When Ti5NbNi6Ag3 (space group Cm) (close pair) is calculated with DFT (PBEsol), the shortest Nb–Nb distance is 3.000 Å.

We ran r2SCAN meta-GGA on Nb2Mo16C9 (space group #12) (closely spaced dopants) and found that its shortest Nb–Nb distance is 2.934 Å.